H-doped Zn2SnO4 (P4122), 3.12% H_O, 1.5×10²¹ cm⁻³, periodic array of neutral dopants, site beside 3 Zn and 1 Sn, at the undoped r2SCAN lattice, a competing form, moved to the site beside 2 Zn and 2 Sn, site symmetry 1 | DFT (r2SCAN) (remark: not checked against measurements) | energy relative to the lowest-energy form with site symmetry 1 0.39 eV | average bond length around H 2.241 Å | min. NN distance of H 1.876 Å | maximum nearest-neighbor (NN) distance d_max of H 2.581 Å | displacement of the H atom from its ideal lattice site 0.30 Å
Ta-doped Zn2SnO4 (P4122), 6.25% Ta_Zn, 1.5×10²¹ cm⁻³, periodic array of neutral dopants, site beside 6 O, at the undoped r2SCAN lattice, a competing form, site symmetry 2 | DFT (r2SCAN) (remark: not checked against measurements) | energy relative to the lowest-energy form with site symmetry 1 0.32 eV | average bond length around Ta 2.057 Å | min. NN distance of Ta 2.012 Å | maximum nearest-neighbor (NN) distance d_max of Ta 2.141 Å | displacement of the Ta atom from its ideal lattice site 0.01 Å | mag. moment/dopant 0.93 Bohr magnetons